Relaxed structures from a DFT study of a Si vacancy near the interface of SiO2 on Si0.75Ge0.25(110) strained to Si

They can include metastable forms and reference structures, such as a clean host or a free molecule. Learned potentials proposed many of the starting structures, and made any amorphous part.

A periodic cell (Ge24H6O73Si127, charge -3, net moment 1 μB), relaxed in HSE06:
230
Lattice="10.8886 0 0 0 11.5491 0 -0.1192 0.8476 31.2664" pbc="T T T"
Si 1.488 4.11 0.588
Si 1.482 0.338 0.687
Si 7.924 2.184 0.693
Si 2.844 6.055 0.722
Si 7.953 6.098 0.667
Si 1.449 7.919 0.699
Si 2.885 2.222 0.829
Si 2.716 9.899 0.774
Si 8.046 9.957 0.846
Si 6.609 0.243 0.9
Si 6.669 4.155 0.881
Si 6.69 8.051 0.883
Si 9.477 2.222 2.511
Si -0.001 4.141 2.496
Si 9.47 6.042 2.504
Si 10.872 0.321 2.557
Ge -0.006 7.969 2.612
Si 9.514 9.945 2.658
Si 5.335 0.267 2.832
Si 4.032 2.201 2.837
Si 4.005 6.062 2.755
Ge 5.378 8.009 2.838
Si 3.974 9.924 2.757
Ge 5.393 4.143 2.858
Si 8.147 2.214 4.523
Si 1.262 4.179 4.535
Si 8.186 6.061 4.543
Si 1.217 0.288 4.594
Si 2.647 6.064 4.649
Si 6.769 0.31 4.67
Ge 2.596 2.218 4.698
Si 6.84 4.149 4.712
Si 1.278 7.96 4.659
Si 6.802 7.959 4.724
Ge 2.628 9.921 4.697
Ge 8.168 9.918 4.653
Ge 9.445 2.184 6.547
Ge 10.85 4.17 6.547
Si 9.469 6.106 6.522
Si 5.445 0.28 6.616
Si 10.832 0.259 6.561
Ge 4.059 2.235 6.649
Si 5.46 4.172 6.609
Si 4.057 6.057 6.553
Si 5.411 7.989 6.628
Si 10.853 7.984 6.607
Si 4.062 9.925 6.629
Si 9.501 9.898 6.634
Ge 1.296 0.309 8.548
Si 6.78 0.293 8.547
Si 8.093 2.237 8.529
Si 1.315 4.126 8.54
Ge 8.107 6.053 8.491
Si 1.342 7.997 8.534
Si 8.125 9.914 8.545
Si 2.682 2.243 8.592
Si 6.704 4.118 8.576
Ge 2.746 6.044 8.565
Si 6.739 8.01 8.577
Si 2.704 9.899 8.563
Si 10.816 4.118 10.445
Si 10.749 0.377 10.502
Si 4.048 2.275 10.48
Si 4.196 5.965 10.485
Ge 9.479 6.102 10.52
Si -0.008 8.034 10.463
Si 5.426 7.958 10.538
Si 4.039 9.849 10.503
Si 9.507 9.943 10.459
Ge 5.369 11.829 10.494
Si 9.313 2.3 10.554
Ge 5.685 4.034 10.766
Si 6.794 0.445 12.416
Si 2.692 2.202 12.398
Si 7.669 2.69 12.38
Si 1.308 4.106 12.361
Ge 7.9 5.732 12.403
Ge 2.718 6.041 12.355
Si 6.824 7.941 12.444
Si 1.327 8.007 12.411
Si 2.678 9.915 12.427
Ge 8.104 9.961 12.397
Si 1.323 11.843 12.361
Ge 9.375 2.305 14.129
Si 5.715 3.933 14.055
Si 9.477 6.09 14.212
Si 4.108 2.216 14.291
Si -0.036 4.18 14.289
Ge 4.251 5.921 14.266
Si -0.053 7.98 14.329
Si 9.487 9.894 14.35
Si 5.396 11.819 14.3
Ge 10.828 11.866 14.313
Si 5.428 7.998 14.351
Si 4.039 9.899 14.375
Si 1.466 4.11 16.114
Si 2.784 2.179 16.216
Ge 8.204 2.214 16.249
Si 6.71 4.081 16.184
Si 2.797 6.009 16.185
Ge 8.073 6.04 16.153
Si 8.07 9.91 16.237
Si 6.755 11.836 16.227
Ge 1.337 7.954 16.301
Si 2.691 9.937 16.338
Si 1.334 11.876 16.284
Si 6.689 8.013 16.356
Si 0.197 4.206 18.024
Si 9.513 5.94 18.009
Si 9.678 2.335 18.138
Si 9.416 9.982 18.132
Si 4.122 2.19 18.164
Si 5.47 4.106 18.167
Si 4.048 5.97 18.157
Si 10.673 7.975 18.19
Si -0.029 11.827 18.216
Si 5.446 11.795 18.177
Si 5.274 7.946 18.322
Si 3.98 9.981 18.344
H 3.226 2.186 19.361
O 8.693 2.755 19.409
O 8.637 5.505 19.358
O 6.413 4.09 19.544
O 1.023 4.349 19.477
O 3.131 5.948 19.538
O 8.547 10.125 19.55
O 6.41 11.717 19.532
O 0.843 11.602 19.613
O 6.079 7.691 19.783
O 3.109 10.268 19.752
Si 7.984 4.126 19.891
Si 1.912 5.346 20.383
Si 7.427 10.862 20.428
Si 0.278 7.926 20.462
Si 1.748 10.652 20.544
O 1.048 6.578 20.974
O 1.036 9.271 20.997
H 9.859 7.928 21.152
Si 6.121 8.201 21.295
O 6.68 9.715 21.304
O 8.225 4.138 21.478
O 8.069 11.893 21.51
O 2.477 4.53 21.665
O 4.653 8.234 22.006
O 1.912 11.45 21.954
O 6.99 7.23 22.294
O 3.043 2.11 22.578
O 4.924 3.962 22.568
Si 3.324 3.696 22.714
Si 8.691 4.596 22.919
Si 7.68 0.822 22.992
O 6.587 2.001 23.02
O 9.171 6.148 23.025
Si 2.044 0.979 23.138
O 9.923 3.704 23.444
Si 8.099 7.276 23.483
Si 6.061 3.409 23.588
Si 4.472 8.348 23.602
O 0.667 1.672 23.651
O 8.437 8.866 23.666
O 9.004 1.258 23.791
O 7.34 4.374 23.812
O 7.004 11.153 23.78
O 3.264 9.332 23.973
H 0.44 9.602 24.137
Si 10.171 2.289 24.181
O 4.093 6.891 24.218
O 2.919 4.058 24.255
O 5.847 8.899 24.272
Si 7.243 9.708 24.409
O 2.648 11.785 24.454
O 5.32 3.269 25.034
O 7.819 6.86 25.049
O 0.847 9.873 24.959
Si 2.417 10.268 24.977
Si 3.877 3.805 25.541
Si 3.584 6.707 25.746
O 10.082 2.549 25.789
O 1.985 6.946 25.865
O 7.617 9.943 25.963
O 10.261 7.139 26.16
O 3.997 5.241 26.288
Si 8.78 6.483 26.301
O 9.018 4.885 26.35
O 3.241 2.702 26.517
O 2.908 10.068 26.51
H 6.648 12.254 26.475
O 4.34 7.846 26.592
Si 0.786 7.074 26.939
Si 9.445 3.457 26.972
Si 6.788 10.893 26.993
O 5.347 10.238 27.208
Si 4.081 9.276 27.299
O 8.094 7.051 27.646
O 8.134 2.81 27.678
O 1.381 1.341 27.836
O 0.872 5.823 27.938
O 1 8.353 27.886
Si 2.652 2.321 27.961
O 10.49 3.633 28.195
O 7.511 10.918 28.431
O 9.885 12.057 28.601
O 2.179 3.682 28.697
O 3.758 1.542 28.848
Si 0.795 4.506 28.84
O 9.695 9.463 28.753
O 7.388 4.972 28.944
O 3.857 8.896 28.855
Si 7.457 3.377 29.043
Si 7.405 6.569 29.023
Si 0.558 12.15 29.011
O 5.93 2.88 29.121
O 5.892 7.145 29.103
Si 0.372 9.213 29.083
O 1.13 10.642 29.142
Si 8.941 10.845 29.131
Si 4.751 8.001 29.882
Si 4.792 2.108 29.958
O 8.289 7.009 30.313
O 0.683 1.344 30.436
O 8.304 2.943 30.357
O 0.557 4.867 30.392
O 0.507 8.542 30.537
O 3.755 7.01 30.68
O 8.817 10.932 30.725
O 5.504 0.949 30.82
O 3.959 3.08 30.936
O 5.513 9.01 30.876
H 3.533 10.77 30.892
H 5.593 5.038 31.014

A periodic cell (Ge24H6O73Si127, charge -4), relaxed in HSE06:
230
Lattice="10.8886 0 0 0 11.5491 0 -0.1192 0.8476 31.2664" pbc="T T T"
Si 1.509 4.102 0.6
Si 1.498 0.33 0.696
Si 7.958 2.175 0.69
Si 2.866 6.047 0.728
Si 7.973 6.086 0.678
Si 1.468 7.91 0.717
Si 2.905 2.213 0.833
Si 2.735 9.891 0.784
Si 6.635 0.241 0.903
Si 6.695 4.14 0.896
Si 6.711 8.042 0.893
Si 8.066 9.949 0.857
Si 9.492 2.217 2.518
Si 0.022 4.13 2.507
Si 9.495 6.031 2.511
Si 0.003 0.32 2.565
Ge 0.014 7.96 2.626
Si 9.537 9.939 2.666
Si 5.359 0.262 2.835
Si 4.052 2.193 2.84
Si 4.024 6.052 2.763
Ge 5.395 8.001 2.846
Si 3.994 9.921 2.766
Ge 5.415 4.135 2.875
Si 1.225 0.288 4.614
Si 8.197 2.202 4.555
Si 1.27 4.167 4.559
Si 8.209 6.046 4.551
Si 6.795 0.316 4.672
Ge 2.616 2.212 4.702
Si 6.873 4.125 4.723
Si 2.667 6.047 4.66
Si 6.833 7.949 4.726
Si 1.304 7.953 4.671
Ge 2.646 9.922 4.708
Ge 8.187 9.919 4.661
Si 9.505 6.079 6.526
Si 5.497 0.28 6.638
Si 10.841 0.292 6.585
Ge 4.09 2.218 6.649
Si 5.508 4.141 6.637
Ge 10.856 4.116 6.577
Si 4.09 6.03 6.564
Si 5.432 7.975 6.625
Si 10.853 7.987 6.6
Si 4.105 9.924 6.627
Si 9.525 9.916 6.64
Ge 9.377 2.174 6.677
Si 6.888 0.388 8.537
Si 6.87 3.996 8.543
Ge 2.672 6.014 8.511
Ge 8.127 6.036 8.491
Si 1.348 8.007 8.516
Si 2.714 9.911 8.534
Ge 1.275 0.288 8.602
Si 2.666 2.227 8.56
Si 1.25 4.081 8.626
Si 6.788 8.017 8.555
Si 8.148 9.945 8.555
Si 8.395 2.199 8.942
Si 10.582 3.648 10.411
Ge 9.67 5.938 10.398
Si 4.089 6.08 10.431
Si -0.038 8.043 10.427
Si 9.607 10.042 10.414
Ge 5.433 11.825 10.449
Si 10.589 0.684 10.452
Si 4.017 2.204 10.468
Ge 5.44 4.122 10.461
Si 5.425 7.993 10.481
Si 4.048 9.88 10.474
Si 8.376 2.193 11.847
Si 1.239 4.074 12.211
Si 1.281 11.818 12.23
Ge 2.63 6.029 12.313
Ge 8.137 6.02 12.316
Ge 8.158 9.944 12.33
Si 6.867 0.413 12.366
Si 2.641 2.186 12.37
Si 6.879 3.98 12.365
Si 1.316 8.031 12.363
Si 6.783 7.997 12.409
Si 2.681 9.936 12.391
Ge 9.46 2.221 14.043
Si 4.063 2.174 14.25
Si 0.008 4.124 14.217
Si 5.455 4.059 14.247
Si 9.541 6.05 14.245
Ge 4.111 6.053 14.268
Si -0.039 7.984 14.3
Si 5.425 8.038 14.346
Si 4.051 9.941 14.336
Si 9.493 9.885 14.321
Ge 0.015 11.816 14.269
Si 5.448 11.842 14.255
Si 1.455 4.098 16.086
Ge 8.083 6.055 16.143
Si 2.785 2.171 16.207
Ge 8.233 2.196 16.153
Si 6.753 4.081 16.195
Si 2.738 6.027 16.214
Si 8.082 9.916 16.214
Si 6.764 11.84 16.206
Ge 1.316 7.973 16.299
Si 6.693 8.024 16.347
Si 2.715 9.933 16.319
Si 1.352 11.856 16.268
Si 0.198 4.197 18.004
Si 9.52 5.936 18.001
Si 9.671 2.333 18.088
Si 4.046 5.972 18.148
Si 9.412 9.988 18.117
Si 4.127 2.185 18.15
Si 5.47 4.103 18.156
Si 10.658 7.981 18.186
Si -0.021 11.827 18.191
Si 5.459 11.796 18.156
Si 5.277 7.948 18.313
Si 3.992 9.985 18.323
O 8.662 2.744 19.348
O 8.639 5.497 19.347
H 3.236 2.187 19.352
O 6.406 4.102 19.539
O 1.032 4.344 19.456
O 3.155 5.926 19.548
O 8.548 10.137 19.54
O 6.403 11.716 19.528
O 0.837 11.61 19.601
O 3.123 10.295 19.728
O 6.071 7.684 19.782
Si 7.983 4.115 19.867
Si 1.915 5.337 20.371
Si 0.286 7.931 20.449
Si 7.425 10.864 20.419
Si 1.758 10.66 20.52
O 1.052 6.574 20.952
O 1.069 9.266 20.957
H 9.88 7.942 21.165
Si 6.113 8.2 21.291
O 6.684 9.71 21.296
O 8.249 4.104 21.453
O 8.06 11.898 21.504
O 2.457 4.52 21.664
O 1.931 11.455 21.93
O 4.645 8.245 22.005
O 6.971 7.222 22.295
O 3.04 2.105 22.585
O 4.911 3.96 22.558
Si 3.311 3.691 22.712
Si 8.693 4.585 22.895
Si 7.671 0.822 22.986
O 6.569 1.994 23.015
O 9.161 6.141 22.994
Si 2.037 0.965 23.129
O 9.924 3.705 23.442
Si 8.093 7.263 23.473
O 0.66 1.666 23.633
Si 6.051 3.409 23.574
Si 4.462 8.347 23.601
O 8.424 8.853 23.656
O 8.988 1.271 23.787
O 7.333 4.373 23.779
O 7.002 11.148 23.773
O 3.238 9.307 23.985
Si 10.17 2.285 24.175
O 4.095 6.884 24.214
O 2.913 4.058 24.253
O 5.836 8.904 24.269
Si 7.239 9.703 24.4
O 2.645 11.783 24.45
H 0.438 9.144 24.81
O 0.811 10.023 24.86
O 5.319 3.283 25.025
O 7.841 6.845 25.044
Si 2.404 10.272 24.976
Si 3.872 3.803 25.54
Si 3.589 6.709 25.745
O 10.094 2.545 25.782
O 1.988 6.97 25.863
O 7.626 9.933 25.951
O 10.285 7.159 26.15
O 9.065 4.89 26.348
O 3.981 5.239 26.287
Si 8.802 6.483 26.301
O 3.248 2.691 26.511
O 2.911 10.046 26.502
H 6.68 12.249 26.47
O 4.356 7.841 26.586
Si 9.461 3.45 26.973
Si 0.799 7.052 26.959
Si 6.805 10.887 26.987
O 5.354 10.246 27.179
Si 4.096 9.273 27.295
O 8.12 7.05 27.645
O 8.138 2.813 27.658
O 1.395 1.323 27.831
O 0.88 5.782 27.918
O 1.011 8.328 27.904
Si 2.668 2.3 27.961
O 10.502 3.607 28.199
O 7.529 10.897 28.421
O 9.9 12.041 28.597
O 2.194 3.663 28.691
O 9.711 9.45 28.748
O 3.779 1.524 28.838
O 3.883 8.897 28.849
Si 0.808 4.478 28.85
O 7.391 4.97 28.91
Si 7.458 3.376 29.031
Si 7.419 6.564 29.024
Si 0.573 12.136 29.014
O 5.932 2.877 29.096
O 5.908 7.147 29.087
Si 0.384 9.201 29.101
O 1.146 10.627 29.132
Si 8.955 10.831 29.134
Si 4.772 7.999 29.886
Si 4.81 2.099 29.954
O 8.309 2.94 30.334
O 8.302 6.992 30.312
O 0.705 1.332 30.432
O 0.578 4.86 30.39
O 0.519 8.534 30.549
O 3.77 7.01 30.671
O 8.828 10.917 30.721
O 5.537 0.947 30.808
O 3.968 3.069 30.921
O 5.543 9.005 30.871
H 3.544 10.76 30.894
H 5.623 5.028 31.022

A periodic cell (Ge24H6O73Si127), relaxed in HSE06:
230
Lattice="10.8886 0 0 0 11.5491 0 -0.1192 0.8476 31.2664" pbc="T T T"
Si 1.512 4.096 0.586
Si 1.502 0.334 0.681
Si 7.94 2.182 0.736
Si 2.87 6.041 0.717
Si 7.974 6.104 0.661
Si 1.482 7.91 0.697
Si 2.909 2.212 0.823
Si 2.736 9.897 0.773
Si 8.066 9.953 0.837
Si 6.633 0.238 0.914
Si 6.697 4.158 0.892
Si 6.702 8.05 0.876
Si 0.018 4.129 2.503
Si 9.501 6.037 2.497
Si 0.003 0.322 2.56
Si 9.49 2.216 2.6
Ge 0.025 7.962 2.61
Si 9.547 9.939 2.646
Si 5.359 0.269 2.847
Si 4.058 2.197 2.83
Si 4.027 6.047 2.761
Ge 5.384 8.007 2.835
Si 3.991 9.93 2.761
Ge 5.423 4.133 2.871
Si 1.266 4.164 4.544
Si 8.209 6.056 4.523
Si 1.22 0.298 4.599
Ge 8.192 9.918 4.628
Si 6.8 0.306 4.679
Ge 2.613 2.216 4.678
Si 8.182 2.205 4.674
Si 6.877 4.142 4.722
Si 2.668 6.046 4.657
Si 1.308 7.954 4.655
Si 6.834 7.957 4.699
Ge 2.64 9.928 4.701
Si 4.106 6.05 6.545
Si 9.493 6.09 6.493
Si 5.481 0.279 6.609
Si 10.831 0.277 6.574
Ge 4.102 2.219 6.6
Si 5.5 4.142 6.607
Ge 10.854 4.144 6.565
Si 5.455 7.982 6.604
Si 10.84 7.991 6.569
Si 4.101 9.914 6.613
Si 9.509 9.911 6.611
Ge 9.424 2.183 6.831
Ge 1.371 0.296 8.484
Si 2.73 2.241 8.522
Si 1.357 4.116 8.509
Ge 2.711 6.079 8.485
Ge 8.127 6.051 8.453
Si 1.309 8.009 8.482
Si 2.724 9.86 8.521
Si 8.148 9.933 8.528
Si 6.773 0.287 8.57
Si 6.767 4.1 8.579
Si 6.777 8.021 8.553
Si 8.079 2.187 9.02
Si 0.015 0.462 10.435
Si 0.014 3.842 10.4
Ge 9.579 5.943 10.394
Si 4.047 6.144 10.433
Si 0.002 8.034 10.432
Si 9.537 10.032 10.417
Si 4.001 2.211 10.469
Ge 5.344 4.175 10.468
Si 5.441 7.997 10.482
Si 3.995 9.83 10.478
Ge 5.325 11.774 10.451
Si 8.087 2.181 11.794
Si 1.341 4.109 12.307
Si 6.785 4.077 12.341
Ge 8.138 6.036 12.348
Ge 2.664 6.094 12.343
Si 1.367 11.833 12.337
Si 6.757 11.864 12.337
Si 2.699 2.204 12.405
Si 1.276 8.034 12.404
Si 6.771 8.002 12.414
Si 2.688 9.889 12.41
Ge 8.159 9.934 12.361
Ge 9.481 2.223 13.898
Si -0.007 4.143 14.211
Si 4.076 2.18 14.291
Si 5.45 4.066 14.286
Ge 4.123 6.071 14.292
Si 9.525 6.061 14.275
Si -0.054 7.989 14.335
Si 9.478 9.884 14.349
Ge -0.004 11.812 14.282
Si 5.433 11.844 14.285
Si 5.441 8.045 14.365
Si 4.043 9.935 14.352
Ge 8.228 2.205 16.043
Si 1.446 4.092 16.08
Si 2.785 2.179 16.233
Si 6.758 4.088 16.211
Si 2.724 6.028 16.213
Ge 8.069 6.066 16.158
Si 8.072 9.921 16.231
Si 6.77 11.848 16.203
Ge 1.311 7.98 16.319
Si 2.704 9.945 16.325
Si 1.345 11.874 16.273
Si 6.684 8.033 16.37
Si 9.673 2.343 18.02
Si 0.193 4.211 18.002
Si 9.518 5.95 18.004
Si 9.41 9.986 18.131
Si 4.126 2.189 18.179
Si 5.465 4.107 18.185
Si 4.034 5.973 18.156
Si 10.658 7.985 18.199
Si -0.037 11.83 18.195
Si 5.468 11.81 18.166
Si 5.257 7.953 18.339
Si 3.989 10.004 18.334
O 8.573 2.757 19.181
O 8.619 5.502 19.317
H 3.215 2.184 19.36
O 1.032 4.34 19.431
O 3.131 5.919 19.528
O 8.549 10.13 19.533
O 6.435 11.718 19.495
O 6.393 4.131 19.557
O 0.837 11.622 19.576
O 3.119 10.34 19.707
O 6.05 7.682 19.777
Si 7.981 4.111 19.852
Si 1.905 5.324 20.383
Si 7.43 10.862 20.432
Si 0.285 7.934 20.471
Si 1.755 10.682 20.529
O 1.033 6.564 20.933
O 1.085 9.269 20.916
H 9.867 7.963 21.152
Si 6.099 8.194 21.305
O 6.664 9.707 21.264
O 8.361 4.034 21.4
O 8.068 11.899 21.493
O 2.447 4.507 21.654
O 1.909 11.464 21.924
O 4.63 8.24 21.997
O 6.971 7.213 22.274
O 4.899 3.945 22.526
O 3.022 2.099 22.565
Si 3.305 3.678 22.714
Si 8.716 4.567 22.867
O 9.159 6.131 22.936
Si 7.67 0.818 22.988
O 6.56 1.982 22.983
Si 2.029 0.967 23.143
Si 6.044 3.399 23.542
O 9.931 3.707 23.468
Si 8.096 7.243 23.46
O 0.652 1.658 23.641
Si 4.452 8.342 23.603
O 8.42 8.834 23.645
O 7.325 4.374 23.693
O 7.008 11.129 23.75
O 8.978 1.278 23.786
O 3.232 9.306 23.979
Si 10.167 2.279 24.192
O 4.089 6.878 24.208
O 2.916 4.046 24.252
O 5.838 8.889 24.251
Si 7.24 9.689 24.395
O 2.654 11.779 24.446
H 0.411 9.168 24.856
O 0.807 10.039 24.856
O 5.332 3.286 25.001
O 7.863 6.808 25.026
Si 2.401 10.269 24.977
Si 3.888 3.801 25.534
Si 3.599 6.703 25.745
O 10.09 2.52 25.8
O 1.999 6.963 25.876
O 7.617 9.924 25.946
O 10.292 7.133 26.164
O 3.997 5.233 26.284
Si 8.81 6.458 26.296
O 9.055 4.864 26.367
O 3.274 2.692 26.518
O 2.909 10.035 26.504
H 6.675 12.248 26.461
O 4.372 7.835 26.584
Si 9.474 3.432 26.989
Si 0.81 7.045 26.966
Si 6.8 10.886 26.979
O 5.353 10.244 27.2
Si 4.099 9.266 27.287
O 8.115 7.029 27.638
O 8.171 2.798 27.722
O 1.425 1.318 27.85
O 1.01 8.331 27.907
Si 2.694 2.304 27.963
O 0.904 5.793 27.952
O 10.529 3.599 28.206
O 7.531 10.903 28.416
O 9.912 12.044 28.601
O 2.217 3.657 28.72
Si 0.829 4.473 28.849
O 3.88 8.877 28.848
O 9.71 9.45 28.77
O 3.808 1.536 28.851
O 7.447 4.966 29.002
Si 7.44 6.564 29.025
Si 0.584 12.135 29.013
Si 7.512 3.372 29.088
O 5.923 7.128 29.116
Si 0.385 9.2 29.098
Si 8.957 10.838 29.12
O 5.986 2.877 29.178
O 1.149 10.626 29.172
Si 4.774 7.988 29.871
Si 4.828 2.098 29.969
O 8.316 7.029 30.32
O 0.698 1.334 30.444
O 8.354 2.943 30.419
O 0.581 4.844 30.403
O 0.522 8.528 30.557
O 3.784 6.999 30.689
O 8.821 10.936 30.719
O 5.519 0.937 30.852
O 5.524 9.001 30.88
H 3.571 10.77 30.908
O 3.99 3.069 30.951
H 5.594 5.029 31.05

A periodic cell (Ge24H6O73Si127, charge -2), relaxed in HSE06:
230
Lattice="10.8886 0 0 0 11.5491 0 -0.1192 0.8476 31.2664" pbc="T T T"
Si 1.466 4.1 0.604
Si 1.451 0.333 0.704
Si 7.895 2.179 0.719
Si 2.819 6.049 0.728
Si 7.921 6.095 0.676
Si 1.421 7.911 0.708
Si 2.861 2.211 0.84
Si 2.682 9.894 0.792
Si 6.585 0.235 0.909
Si 6.639 4.15 0.886
Si 6.658 8.047 0.892
Si 8.02 9.951 0.851
Si 10.852 4.134 2.519
Si 9.433 6.037 2.521
Si 10.833 0.321 2.58
Si 9.435 2.219 2.564
Ge 10.845 7.964 2.616
Si 9.479 9.94 2.671
Si 5.305 0.265 2.837
Si 4.003 2.196 2.848
Si 3.971 6.055 2.768
Ge 5.338 8.008 2.849
Si 3.937 9.926 2.776
Ge 5.362 4.139 2.861
Si 1.166 0.297 4.627
Si 8.116 2.21 4.603
Si 1.216 4.169 4.565
Si 8.142 6.06 4.559
Si 6.73 0.311 4.676
Ge 2.558 2.216 4.701
Si 6.802 4.142 4.716
Si 2.603 6.056 4.658
Si 1.243 7.958 4.657
Si 6.751 7.96 4.743
Ge 2.579 9.926 4.711
Ge 8.125 9.917 4.664
Si 9.453 6.097 6.519
Si 5.4 0.279 6.61
Si 10.782 0.282 6.609
Ge 10.806 4.142 6.591
Si 5.405 4.163 6.595
Si 3.999 6.043 6.569
Si 5.345 7.991 6.649
Si 10.813 7.993 6.595
Si 3.999 9.943 6.649
Si 9.47 9.908 6.635
Ge 4.002 2.225 6.659
Ge 9.365 2.185 6.694
Si 6.749 0.299 8.515
Si 6.728 4.09 8.504
Ge 2.623 6.018 8.546
Ge 8.088 6.057 8.479
Si 1.317 8.017 8.501
Si 8.11 9.928 8.549
Ge 1.174 0.347 8.646
Si 2.622 2.241 8.608
Si 1.181 4.074 8.644
Si 6.731 8.021 8.556
Si 2.637 9.944 8.587
Si 8.079 2.204 8.787
Si 4.072 6.091 10.441
Ge 9.578 6.077 10.424
Si 0.02 8.046 10.441
Si 4.014 2.203 10.482
Ge 5.42 4.135 10.48
Si 5.411 7.996 10.495
Si 4.021 9.875 10.487
Si 9.517 9.92 10.45
Ge 5.407 11.806 10.48
Si 10.644 3.942 10.587
Si 10.601 0.436 10.653
Si 8.843 2.224 11.273
Si 7.04 0.482 12.225
Si 7.091 3.914 12.183
Si 1.313 4.116 12.35
Si 2.673 2.195 12.393
Ge 2.688 6.062 12.351
Ge 8.137 6.052 12.37
Si 1.336 8.033 12.402
Si 6.759 7.998 12.436
Si 2.718 9.917 12.423
Ge 8.143 9.915 12.388
Si 1.334 11.808 12.37
Ge 9.515 2.229 13.894
Si 5.63 3.984 14.136
Si 4.154 2.161 14.225
Ge 4.232 5.996 14.24
Si 5.59 11.868 14.156
Si 0.039 4.117 14.302
Si 9.581 6.053 14.275
Si -0.006 7.988 14.327
Si 4.138 9.969 14.323
Si 5.454 8.029 14.375
Si 9.528 9.887 14.352
Ge 0.035 11.833 14.361
Ge 8.319 2.191 16.062
Si 1.543 4.088 16.107
Si 6.827 4.062 16.15
Si 2.879 2.165 16.196
Si 2.835 6.002 16.182
Ge 8.12 6.058 16.158
Si 8.121 9.915 16.234
Si 6.827 11.852 16.159
Ge 1.414 7.97 16.276
Si 2.801 9.946 16.311
Si 1.433 11.857 16.3
Si 6.731 8.026 16.367
Si 9.736 2.333 18.038
Si 0.265 4.192 18.002
Si 9.592 5.939 17.989
Si 4.206 2.18 18.147
Si 5.539 4.099 18.122
Si 4.107 5.96 18.135
Si 9.479 9.984 18.123
Si 5.534 11.794 18.129
Si 10.743 7.98 18.163
Si 0.038 11.831 18.202
Si 5.313 7.944 18.335
Si 4.052 9.995 18.333
H 3.294 2.189 19.33
O 8.698 2.752 19.265
O 8.731 5.5 19.342
O 6.483 4.131 19.49
O 1.059 4.327 19.465
O 3.195 5.878 19.51
O 6.516 11.7 19.46
O 8.638 10.115 19.555
O 0.877 11.625 19.615
O 3.171 10.337 19.713
Si 8.054 4.118 19.845
O 6.1 7.664 19.79
Si 1.96 5.321 20.366
Si 0.349 7.93 20.436
Si 7.492 10.85 20.411
Si 1.806 10.674 20.531
O 1.116 6.576 20.928
O 1.134 9.263 20.93
H 9.932 7.936 21.127
Si 6.137 8.198 21.299
O 6.715 9.705 21.262
O 8.318 4.075 21.427
O 8.092 11.893 21.499
O 2.494 4.516 21.659
O 1.958 11.447 21.946
O 4.668 8.254 22.003
O 6.991 7.218 22.295
O 3.048 2.099 22.579
O 4.931 3.942 22.551
Si 3.333 3.68 22.715
Si 8.72 4.569 22.885
Si 7.692 0.807 22.987
O 6.584 1.974 23.013
O 9.175 6.129 22.988
Si 2.052 0.965 23.146
O 9.943 3.695 23.457
Si 8.106 7.246 23.482
Si 6.067 3.39 23.572
Si 4.473 8.345 23.603
O 0.674 1.658 23.653
O 7.35 4.357 23.748
O 8.441 8.834 23.676
O 9.003 1.258 23.79
O 7.023 11.124 23.757
O 3.253 9.313 23.981
Si 10.18 2.273 24.191
O 4.087 6.885 24.21
O 2.929 4.051 24.251
O 5.85 8.888 24.273
Si 7.253 9.689 24.41
O 2.668 11.788 24.465
H 0.457 9.154 24.685
O 0.821 10.024 24.842
O 5.334 3.276 25.025
O 7.835 6.817 25.045
Si 2.412 10.272 24.971
Si 3.886 3.799 25.54
Si 3.584 6.703 25.743
O 10.079 2.53 25.8
O 1.981 6.959 25.874
O 7.618 9.935 25.964
O 10.268 7.133 26.165
O 3.989 5.236 26.285
Si 8.785 6.463 26.31
O 9.033 4.869 26.37
O 3.248 2.698 26.519
O 2.9 10.04 26.504
H 6.641 12.244 26.461
O 4.35 7.833 26.588
Si 9.446 3.434 26.988
Si 0.788 7.051 26.963
Si 6.782 10.887 26.989
O 5.343 10.229 27.206
Si 4.081 9.263 27.295
O 8.132 2.801 27.703
O 8.092 7.036 27.651
O 1.382 1.331 27.846
O 0.874 5.798 27.949
O 0.985 8.338 27.9
Si 2.656 2.31 27.961
O 10.493 3.606 28.21
O 7.502 10.921 28.428
O 9.878 12.053 28.613
O 2.183 3.667 28.709
O 3.763 1.534 28.846
O 9.681 9.461 28.758
Si 0.794 4.481 28.855
O 3.848 8.88 28.851
O 7.391 4.966 28.967
Si 7.398 6.563 29.032
Si 0.552 12.144 29.019
Si 7.457 3.372 29.068
O 5.883 7.135 29.115
Si 0.356 9.208 29.092
Si 8.927 10.844 29.136
O 5.928 2.881 29.152
O 1.12 10.633 29.154
Si 4.734 7.99 29.885
Si 4.781 2.1 29.968
O 8.272 7.013 30.329
O 0.67 1.337 30.448
O 8.298 2.941 30.391
O 0.547 4.85 30.404
O 0.483 8.535 30.547
O 3.733 7.005 30.69
O 8.791 10.923 30.731
O 5.486 0.935 30.829
O 5.485 9.003 30.885
H 3.507 10.768 30.917
O 3.936 3.059 30.951
H 5.559 5.028 31.023
